Computed values

## Sc2NiSi in P21/m
r2SCAN results
volume: 17.5 Å³/atom

## defect chalcopyrite CdAl$_{2}$Te$_{4}$ in I$\bar{4}$
r2SCAN results
volume: 33.1 Å³/atom